With DFT-LDA, we obtain for Ba2 Bi1 Ir1 O6 (P-1, triclinic) an electronic density of states near the Fermi level (within about 0.2 eV) of 0.542 states/eV per atom, a spin polarization around the Fermi energy of -43.09 % and a largest single-site spin moment (m_max) of 0.970 μ_B.
Calculations on ordered Mg0.75Hg0.25S (Cmmm, orthorhombic) (+5.4% shear strain between [100] and [010]) with r2SCAN meta-GGA yield a lowest optical-branch frequency at the BZ center (negative for an imaginary mode) of 63.94 cm^-1.
Calculations on Ta2 W3 Zr1 (P4/mmm, tetragonal) (on the lattice of ZrTa2Nb3) with r2SCAN meta-GGA yield an electronic density of states near the Fermi level (within about 0.2 eV) of 1.036 states/eV per atom, a polarization-averaged intraband plasma energy of 5.942 eV, an in-plane Drude plasma frequency of 6.732 eV, an ω_p ∥ c of 3.910 eV, an orientation-averaged ρλ product of 7.383 10⁻¹⁶ Ω m² and a bulk resistivity × MFP, basal plane of 5.795 10⁻¹⁶ Ω m².
With DFT (PBEsol), we obtain for Al1 Ir3 V2 (P4/mmm, tetragonal) an enthalpy of formation of -0.64 eV per atom.
Calculations on ScGaAl2N4 (R3m) with DFT (PBEsol) yield a static dielectric constant κ of 10.4.
Calculations on Ca1 Cd2 O4 Rb2 (C2/m, monoclinic) with DFT (PBEsol) yield an average electron effective mass of 0.39 mₑ.
With HSE03, we obtain for Ag3Zn2Al (Cmmm) a cell volume per atom of 16.1 A^3/atom.
Calculations on Y2RuCo3 (R-3m) (on the lattice of Sc2RuCo3) with PBEsol+SOC yield an electronic density of states near the Fermi level (within about 0.2 eV) of 1.147 states/eV per atom, a largest single-site spin moment (m_max) of 0.493 μ_B and a max. abs. orbital moment on a single atom of 0.038 μ_B.
Calculations on S5 Se1 Sn3 (R3, rhombohedral) with DFT-LDA yield a cell volume per atom of 22.3 A^3/atom.
With HSE06 hybrid DFT, we obtain for As1 Nb1 P2 Ta2 (Amm2, orthorhombic) (-2% uniaxial strain along [001]) (remark: without LO-TO splitting) a highest optical phonon frequency at Γ of 388 cm^-1.
With HSE06 hybrid DFT, we obtain for Co1 Ge1 Zr2 (P2_1/m, monoclinic) an electronic density of states near the Fermi level (within about 0.2 eV) of 0.748 states/eV per atom.
Calculations on In1 Ti2 (P6_3/mmc, hexagonal) with MS2 yield a cell volume per atom of 18.1 A^3/atom.
Calculations on Ac1 Na2 S4 Y1 (P2/m, monoclinic) (at 1.5 GPa) with PET-MAD-S 1.6 (machine-learned potential) (remark: without LO-TO splitting) yield a highest optical phonon frequency at Γ of 298 cm^-1.
Calculations on ordered GaP0.75As0.25 (P3m1, trigonal) with PET-MAD-S 1.6 (machine-learned potential) yield a cell volume per atom of 20.9 A^3/atom.
Calculations on chalcopyrite cadmium tin arsenide (+2% uniaxial strain along [110]) with r2SCAN meta-GGA yield an average strain perpendicular to the loading direction of -0.595 %.
With mBEEF, we obtain for Ca2 Ga1 O6 Sb1 (I4/m, tetragonal) a calculated band gap E_g of 2.72 eV.